Within r²SCAN+rVV10, PtNiTe₄ (P2/m, #10) is found to have a ΔEf of -0.3 eV per atom.
Mg2Be3(PO4)3(OH)·6H2O (P63) was studied in HSE06, where its computed VBM–CBM gap equals 7.4 eV.
PdNiF₈ (C2, #5) was studied in r²SCAN+rVV10, where its computed VBM–CBM gap equals 0.9 eV.
Within r2SCAN, ZnLi₂F₄ (P4₁22, #91) is found to have a compression modulus of 67 GPa.
Within r2SCAN, the (001) surface of TiNi14Si (C2/m) (remark: on the TiNi8Si3 side of (001), next to Ni and Ti) is found to have a DFT-r2SCAN energy of side-by-side NH₃ dissociation products of -1.72 eV.
Within r²SCAN+U, V₆SrO₁₅ (P1, #1) is found to have a V/N of 12 Å3/atom.
RhCaO₃ (I4/m, #87) was studied in r2SCAN (remark: the magnetic order is undecided), where its largest site-resolved magnetic moment equals 0.47 μB, its μ_0M_s equals 0.19 T, its spin polarization ratio at the Fermi energy (absolute value) equals 34 % and its energy of the lowest non-ferromagnetic order relative to the ferromagnetic state equals 1 meV per magnetic atom.
Within r2SCAN, Ir₈O (P3̄m1, #164) is found to have a V/N of 15 Å3/atom.
Within r2SCAN, GaTl₂Cl₉ (C222₁, #20) is found to have a volumetric mass density of 3.48 g/cm³, a decomposition energy (negative if stable) of 15 meV per atom and an E_coh per atom of 2.57 eV per atom.
MoV₂TiO₁₀ (P4/n, #85) was studied in G0W0 with the Bethe-Salpeter equation (from r²SCAN), where its computed optical energy gap from BSE on top of G0W0 equals 1.97 eV, its lowest direct exciton energy (G0W0+BSE) equals 1.97 eV and its computed excitonic binding energy entering the optical bandgap equals 0.70 eV.
The (100) facet of Pd₄Rh₃As₁₀P₄ (P2₁/c, #14) (slab: large) was studied in r2SCAN, where its energy of adsorption of NH₃ (r²SCAN meta-GGA) equals -0.81 eV.
Within r2SCAN, HfZr3Sn4O12 (Pc) is found to have a ΔEf of -2.7 eV per atom.